DFT results

Calculations on the gas-phase dissociation Hf(NMe2)3(OSiH3)⁺ → Hf(NMe2)2(OSiH3)⁺ + NMe2 with ωB97M-V//ωB97X-D3(BJ) (remark: not checked against measurements) yield a dissociation energy (T = 0 K) of 2.59 eV.

Calculations on BHOC(CH3)(CHC(CH3)(O)) adsorbed on Rh(100) with rev-vdW-DF2 (remark: a bond is so stretched that an adsorbate may be little more than its pieces; some starts fell apart, so it may be short-lived) yield a q_ads (Bader) of -0.42 e, a work function change upon adsorption at one adsorbate per 1.16 nm² of -0.57 eV and a top harmonic vibrational frequency of the adsorbed species of 3035 cm⁻¹.

Calculations on a titanium-for-hafnium substitution adjacent to a magnesium-for-hafnium substitution in hafnium oxide (Pca2₁) (charge -1, spin 1/2, about C1 symmetry, nucleus: Mg with 7 O at 2.08 to 2.46 Å, part of the defect, 2.08 Å from the atom with the most spin) with r2SCAN on HSE06 geometries (remark: this charge is never the stable one; the electron may be partly the host's own; the isotropic part lacks core polarization) yield a ²⁵Mg Fermi contact term a_iso of 2.87 MHz and a b(²⁵Mg) = (A∥ − a)/2 of -0.18 MHz.

With transition-state theory on r2SCAN+rVV10, we obtain for an isolated Ag adatom on NH-terminated TiN(111) (1 ML NH on the sites of the next N layer) (remark: this method missed its lab check on barriers; an idealized termination; only a scale, as the barrier is under 3 kT) a hop frequency per pathway in the easiest direction at 25 °C of 2.2e+11 s⁻¹, a hop frequency per pathway in the easiest direction at 100 °C of 2.7e+11 s⁻¹, a hop frequency per pathway in the easiest direction at 250 °C of 3.5e+11 s⁻¹ and a hop frequency per pathway in the easiest direction at 400 °C of 4e+11 s⁻¹.

Calculations on beryllium on the gallium sublattice at a threading edge dislocation with b = 1/3⟨11-20⟩ in gallium nitride (P6₃mc) (Burgers vector 1/3⟨11-20⟩, line along [0001], glide plane (1-100), core structure: 8 ring, one defect per 10.4 Å of line) with r2SCAN (remark: not checked against measurements) yield a charge transition level ε(0/-1) at the dislocation core, relative to the bulk VBM of 0.82 eV.

Calculations on the reaction ZrCl* + H* → Zr* + HCl* on Al-terminated D023-ZrAl3(110) with optB88-vdW//rev-vdW-DF2 (remark: this method puts whole depositions too far uphill) yield a reaction energy at infinite separation of the adsorbed species of 2.67 eV.

With LDA, we obtain for tetragonal ZrO₂:Mg,Nb (P42/nmc, 6.25% Mg and 12.5% Nb relative to all cations) (σ = 0, single SQS configuration, Zr₂₆Nb₄Mg₂O₆₄) (remark: the same calculation in r2SCAN+rVV10 missed its lab check) a ⟨ε^S⟩, static relative permittivity of 48.2, a smallest principal static relative permittivity, strain-clamped of 20.3, an intermediate principal low-frequency dielectric constant at constant strain, ionic plus electronic of 57.3 and a largest principal static dielectric constant at fixed strain of 67.0.

Calculations on an O atom (bonded to 3 Si at 1.76 to 1.81 Å; 4.7 Å from the defect's centre; 5.7 Å into the amorphous SiO2 from the other interface) at an O vacancy (charge +2; 3.0 Å into the amorphous SiO2 from the interface) in a stack of amorphous SiO2 on amorphous InGaZnO4 with HSE06 (remark: one small model of the interface; includes a wider rearrangement of the stack; atoms move off their sites) yield a ground-state intrinsic atomic orbital charge q_IAO of O of -0.84 e.

With r2SCAN, we obtain for an O atom (bonded to 2 In and 1 Ga; 2.86 Å from the defect) at interstitial H (charge -1; as H on metal; nearest metals Zn at 1.6 Å, In at 1.9 Å, Ga at 2.8 Å, In at 2.9 Å and Ga at 3.0 Å) in amorphous multicomponent oxide with In, Ga and Zn cations in a mole ratio of 4:1:1 (remark: such values missed their lab check; a learned potential made the glass; usually not the lowest form at this charge; includes a lasting rearrangement of the glass) a ¹⁷O quadrupole coupling C_Q (eQV_zz/h) of 3.49 MHz and an electric field gradient asymmetry parameter of 0.26.

With ωB97X-D3(BJ), we obtain for the transition state of the gas-phase protolysis Sn(CH3)4 + HCl → Sn(CH3)3Cl + CH4 (singlet path) an absolute frequency of the imaginary mode of 1026 cm⁻¹ and a Hirshfeld charge of the first reactant fragment of 0.29 e.

With PBEsol ΔSCF on r2SCAN+rVV10 geometries, we obtain for an N atom (in a molecule with no bond to the surface; bonded to 2 C and W; accepting an H bond from O; one of 2 alike) of intact adsorbed W(NtBu)2(NMe2)2 on α-cristobalite SiO2(101) with 4.9 single silanols per nm² (coverage 0.61 per nm²) (remark: its lab check passed, but had no case like this) a N 1s core ionization energy (relative to the vacuum level of the surface with no adsorbate, calibrated using one experimental peak) of 404.05 eV.

Calculations on an extra Sb atom in amorphous Ru50Ta50 (relaxed from the largest voids, mean over sites) with r2SCAN (remark: this method missed its lab check; a learned potential made the glass; single hops understate the barrier to diffusion) yield a smallest single-jump activation barrier of 1.67 eV.